Computed values

Task: estimate the r2SCAN+rVV10 result for a SrRuO3/t-BaTiO3 (P4mm)/SrRuO3 (001) junction with RuO2-terminated electrodes at zero bias (short circuit) (17 cation planes thick, ending in BaO, cubic perovskite SrRuO3 strained to fit the film, abrupt single-domain model, with Pb in place of all the outermost cations at its top interface, polarized away from the top interface, at the interface that the polarization points toward) (remark: not checked against measurements).
Answer: areal density of contacts from the film's O to the electrode's Ru 6.4 per nm², shortest length of contacts from the film's O to the electrode's Ru 2.06 Å, mean length of contacts from the film's O to the electrode's Ru 2.06 Å, areal density of contacts from the film's Ba to the electrode's O 25.4 per nm², shortest length of contacts from the film's Ba to the electrode's O 2.80 Å and mean length of contacts from the film's Ba to the electrode's O 2.80 Å

Q: What does r2SCAN+rVV10 give for a polar Pca2_1 Hf0.5Zr0.5O2(111) slab between the (0001) faces of two ruthenium electrodes shorted together (6 cation planes thick, ordered alloy, hcp Ru strained to fit the film, abrupt single-domain model, polarization counted from cubic fluorite, with Ta in place of all the outermost cations and 1/2 O added for each outermost cation at its top interface, polarized away from the top interface, at the interface that the polarization points toward) (remark: not checked against measurements)?
A: The areal density of contacts from the film's O to the electrode's Ru is 6.6 per nm², the shortest length of contacts from the film's O to the electrode's Ru is 2.04 Å, the mean length of contacts from the film's O to the electrode's Ru is 2.09 Å, the areal density of contacts from the film's Zr to the electrode's Ru is 17.7 per nm², the shortest length of contacts from the film's Zr to the electrode's Ru is 2.92 Å and the mean length of contacts from the film's Zr to the electrode's Ru is 3.38 Å.

Task: estimate the r2SCAN+rVV10 result for a shorted capacitor of polar (Pca21) HfO2 (001) between Ru(0001) electrodes (8 cation planes thick, hcp Ru strained to fit the film, abrupt single-domain model, polarization counted from cubic fluorite, at the interface that the polarization points toward) (remark: not checked against measurements; the electrode is strained by up to 6.4%).
Answer: areal density of contacts from the film's O to the electrode's Ru 7.6 per nm², shortest length of contacts from the film's O to the electrode's Ru 2.15 Å, mean length of contacts from the film's O to the electrode's Ru 2.20 Å, areal density of contacts from the film's Hf to the electrode's Ru 36.9 per nm², shortest length of contacts from the film's Hf to the electrode's Ru 2.69 Å and mean length of contacts from the film's Hf to the electrode's Ru 3.29 Å

Q: What does r2SCAN+rVV10 give for a shorted capacitor of tetragonal (P4mm) PbTiO3 (001) between RuO2-ended SrRuO3(001) electrodes (17 cation planes thick, ending in PbO, cubic perovskite SrRuO3 strained to fit the film, abrupt single-domain model, with Sr in place of all the outermost cations at its top interface, polarized away from the top interface, at the interface that the polarization points toward) (remark: not checked against measurements)?
A: The areal density of contacts from the film's O to the electrode's Ru is 6.6 per nm², the shortest length of contacts from the film's O to the electrode's Ru is 2.08 Å, the mean length of contacts from the film's O to the electrode's Ru is 2.08 Å, the areal density of contacts from the film's Pb to the electrode's Ru is 26.6 per nm², the shortest length of contacts from the film's Pb to the electrode's Ru is 3.30 Å and the mean length of contacts from the film's Pb to the electrode's Ru is 3.30 Å.

Task: estimate the r2SCAN+rVV10 result for a shorted capacitor of tetragonal (P4mm) KNbO3 (001) between RuO2-ended SrRuO3(001) electrodes (17 cation planes thick, ending in KO, cubic perovskite SrRuO3 strained to fit the film, abrupt single-domain model, at the interface that the polarization points away from) (remark: not checked against measurements).
Answer: areal density of contacts from the film's O to the electrode's Ru 6.3 per nm², shortest length of contacts from the film's O to the electrode's Ru 1.88 Å, mean length of contacts from the film's O to the electrode's Ru 1.88 Å, areal density of contacts from the film's K to the electrode's O 25.4 per nm², shortest length of contacts from the film's K to the electrode's O 2.86 Å and mean length of contacts from the film's K to the electrode's O 2.86 Å